According to PBE, InGa3Sb4 (P-43m) has a mixing energy relative to InSb and GaSb in the F-43m structure of 12.83 meV per atom.

According to PBE+D3(BJ), SeO<sub>3</sub> (C2/m) has a crystallographic density D<sub>x</sub> of 4.345 g/cm3, an avg. NN distance r<sub>NN</sub> of 1.841 Å, a lattice parameter a of 4.814 Å, a b of 8.334 Å, a lattice constant c of 5.086 Å and an angle β between the conventional lattice vectors a and c of 107.9 degrees. Experiment gives SeO3 (tetragonal, P-421c) a density of 3.44 g/cm³ (298 K).

According to r2SCAN, the (100) surface of Sc2GaN3 (Cmc21) (10.7 Å film) has an E<sub>vac</sub> − E<sub>CBM</sub> of 1.7 eV.

At the PBE level, Pb incorporated on the Al sublattice in TiNb<sub>4</sub>AlC<sub>2</sub> (P-6m2) (1-in-4 replacement) (remark: doubtful: it includes the strain energy of another functional's geometry) shows an energy of substitution of 1.3 eV.

According to PET-OMat-S (machine-learned potential), a FeCo<sub>2</sub>Si<sub>6</sub>(10-10) slab (P-3m1) (13.0 Å thick) has a surface energy σ of 1.7 J/m^2.

According to PBEsol, neutral antisite Ag on the Zn sublattice in ZnAg<sub>3</sub> (P6<sub>3</sub>/mmc) (24 atoms/cell) (remark: doubtful) has a DOS within ~0.4 eV of E<sub>F</sub> of 0.254 states/eV per atom.

At the PBEsol level, Si substituting for Ga in InGaO3 (R32) (1 in 8) shows an energy of substitution of -0.9 eV.

At the PET-MAD-S 1.6 (machine-learned potential) level, Cs<sub>2</sub>TlInF<sub>6</sub> (Fm-3m) shows an enthalpy of formation of -2.8 eV per atom.